DFT results

According to DFT-HSE06, Ba2Li3N4Ta (#15) has an average nearest-neighbor distance around Ta (CN = 4) of 1.948 Å.